When trigonal ordered Mg0.75Hg0.25S [P3m1, trigonal] is calculated with DFT-r2SCAN, the hole eff. mass (directional harmonic avg.) is 0.518 m_0.
When tetragonal CoAgAl2 [P4/mmm, tetragonal] (-1% uniaxial strain along [001]) is calculated with DFT-PBEsol, the net magnetic moment μ is 0.13 μB per atom.
We ran MACE-MPA-0 (machine-learned potential) on orthorhombic SnGe2SiO8 [Cmmm, orthorhombic] (-1% uniaxial strain along [100]) and found that its E_strain is 1.230 meV atom⁻¹ and its σ (uniaxial, tension positive) is -4.005 GPa.
We ran SevenNet-0 (machine-learned potential) on tetragonal ordered Nb0.5Ta0.5Co [P4/mmm, tetragonal] and found that its E_f is -0.09 eV/atom.
When rhombohedral Zr5C2N3 [R-3m, rhombohedral] (-1.5% biaxial strain in the (0001) plane) is calculated with PET-OMAD-S (machine-learned potential), the E_strain is 7.355 meV atom⁻¹ and the average in-plane normal stress (+ tensile, − compressive) is -6.539 GPa.
We ran DFT-PBEsol on NaZn2 [Fd-3m] (at 2.5 GPa) and found that its theoretical band gap is 0.00 eV.
We ran PET-OMAD-S+D3(BJ) (machine-learned potential) on InBAsP [Pmn21] and found that its average volume per atom is 18.1 Å³/atom.
We ran MACE-MPA-0 (machine-learned potential) on monoclinic Li2TaNbO6 [C2, monoclinic] and found that its average volume per atom is 12.6 Å³/atom.